Formula & Theory & Remark & Result & lab value \\
\hline
Sn(100) on BiOCl(001) (matlockite structure) & r²SCAN+rVV10 with HSE06 band edges & - & electron barrier 0.01 eV & - \\
1L lead iodide contacted by vanadium diselenide & r²SCAN+rVV10 with HSE06 band edges & this method failed a lab check: a barrier's change between two contacts, against spectra & electron barrier 0.847 eV & - \\
diiridium phosphide (110)/zinc monoarsenide (010) stack & r²SCAN+rVV10 with HSE06 band edges & this method failed a lab check: a barrier's change between two metals on one substrate & electron barrier 0.95 eV; hole barrier -0.04 eV & - \\
ruthenium diboride (001)/zinc monoarsenide (001) stack & r²SCAN+rVV10 with HSE06 band edges & this method failed a lab check: a barrier's change between two metals on one substrate & electron barrier 0.51 eV; hole barrier 0.40 eV & - \\
1L bismuth selenide contacted by graphite & r²SCAN+rVV10 with HSE06 band edges & this method failed a lab check: a barrier's change between two contacts, against spectra & electron barrier -0.701 eV & - \\
1L bismuth oxybromide contacted by 1T-TaS2 & r²SCAN+rVV10 with HSE06 band edges & this method failed a lab check: a barrier's change between two contacts, against spectra & electron barrier 0.285 eV & - \\
film of PtIn2 on Cd2SeTe(001) & r²SCAN with HSE06 band edges & this method failed its lab check & electron barrier 0.18 eV; hole barrier 0.91 eV & - \\
rock-salt niobium nitride (100)/Bi12GeO20(100) stack & r²SCAN+rVV10 with HSE06 band edges & this method failed a lab check: a barrier's change between two metals on one substrate & electron barrier 0.68 eV & - \\
1L lead iodide contacted by molybdenum(110) & r²SCAN+rVV10 with HSE06 band edges & the sheet didn't stay whole; this method failed a lab check: a barrier's change between two contacts, against spectra & electron barrier 0.808 eV & - \\
aluminum niobate/1L tungsten diselenide & r²SCAN with hybrid band edges & a learned potential made the glass; this method failed its lab check & electron barrier 0.087 eV & - \\
1L bismuth oxyiodide contacted by vanadium diselenide & r²SCAN+rVV10 with HSE06 band edges & this method failed a lab check: a barrier's change between two contacts, against spectra & electron barrier 0.27 eV & - \\
Ba2Sc2O5/SiGe3 & r²SCAN with hybrid band edges & a learned potential made the glass; this method failed its lab check & electron barrier 2.326 eV & - \\
molybdenum(110) in contact with silica(111) (α-cristobalite structure) & r²SCAN+rVV10 with HSE06 band edges & - & electron barrier 3.91 eV & Mo on SiO2 (amorphous): Schottky barrier for electrons = 3.4 eV (film, 300 K, photoelectric threshold, metal into oxide, internal photoemission) \\
Ti0.7Si0.3O2/4H-SiC & r²SCAN with hybrid band edges & a learned potential made the glass; this method failed a lab check: barrier for electrons & electron barrier 0.347 eV & - \\
1L bismuth oxychloride contacted by ruthenium aluminide (110) & r²SCAN+rVV10 with HSE06 band edges & this method failed a lab check: a barrier's change between two contacts, against spectra & electron barrier -0.368 eV & - \\
hafnium(0001) in contact with lanthanum scandate (010) (orthorhombic perovskite structure) & r²SCAN+rVV10 with HSE06 band edges & - & electron barrier 1.78 eV & - \\
tetragonal yttrium disilicide (001)/bismuth indate (100) stack & r²SCAN+rVV10 with HSE06 band edges & this method failed a lab check: a barrier's change between two metals on one substrate & electron barrier 1.28 eV & - \\
P213 RhSi(100) on I23 Bi12GeO20(100) & r²SCAN+rVV10 with HSE06 band edges & this method failed a lab check: a barrier's change between two metals on one substrate & electron barrier 0.96 eV & - \\
amorphous Ti0.9Y0.1O1.95 on GaN & r²SCAN with hybrid band edges & a learned potential made the glass; this method failed a lab check: barrier for electrons & electron barrier 0.748 eV & - \\
film of niobium-germanium on Ga2AsSb(001) & r²SCAN with HSE06 band edges & this method failed its lab check & electron barrier 0.22 eV; hole barrier 0.19 eV & - \\
Pm-3m NiAl(110) on P21/m Bi2In4S9(001) & r²SCAN+rVV10 with HSE06 band edges & this method failed a lab check: a barrier's change between two metals on one substrate & electron barrier 0.30 eV & - \\
film of holmium on AlGaAs2(110) & r²SCAN with HSE06 band edges & this method failed a lab check: a barrier's change between two contacts on one III–V crystal; this method failed a lab check: a barrier's change between two nitrides or other such compounds on Si or Ge; 4f levels left out & electron barrier 0.55 eV; hole barrier 1.19 eV & - \\
1L bismuth oxychloride contacted by titanium nitride (100) & r²SCAN+rVV10 with HSE06 band edges & this method failed a lab check: a barrier's change between two contacts, against spectra & electron barrier -0.703 eV & - \\
Y3Au2 on InP(001) & r²SCAN with HSE06 band edges & this method failed its lab check & electron barrier -0.28 eV; hole barrier 1.62 eV & - \\
Ti0.9Be0.1O1.9/gallium nitride & r²SCAN with hybrid band edges & a learned potential made the glass; this method failed a lab check: barrier for electrons & electron barrier 0.712 eV & - \\
film of iridium oxide on InGaAs2(110) & r²SCAN with HSE06 band edges & this method failed a lab check: a barrier's change between two contacts on one III–V crystal; this method failed a lab check: a barrier's change between two nitrides or other such compounds on Si or Ge & electron barrier 0.39 eV; hole barrier 0.13 eV & - \\
dimolybdenum carbide (010)/cubic cadmium sulfide (110) stack & r²SCAN+rVV10 with HSE06 band edges & this method failed a lab check: a barrier's change between two metals on one substrate & electron barrier -0.03 eV; hole barrier 2.14 eV & - \\
ditungsten carbide (010)/beryllium carbide (111) stack & r²SCAN+rVV10 with HSE06 band edges & this method failed a lab check: a barrier's change between two metals on one substrate & electron barrier 1.19 eV; hole barrier 0.72 eV & - \\
Pt2Si3(10-10)/PZT 50/50 (110) [perovskite (100)] stack & r²SCAN+rVV10 with HSE06 band edges & this method failed a lab check: a barrier's change between two metals on one substrate & electron barrier 0.79 eV & - \\
P63/mcm Ti5Si3(10-10) on I23 Bi12SiO20(110) & r²SCAN+rVV10 with HSE06 band edges & this method failed a lab check: a barrier's change between two metals on one substrate & electron barrier 1.92 eV & - \\
P-31m Ta2N(10-10) on I-43d Bi4Si3O12(100) & r²SCAN+rVV10 with HSE06 band edges & this method failed a lab check: a barrier's change between two metals on one substrate & electron barrier 1.92 eV & - \\
amorphous Ti0.9Sm0.1O1.95 on Si & r²SCAN with hybrid band edges & a learned potential made the glass; this method failed its lab check; 4f levels left out & electron barrier 0.312 eV & - \\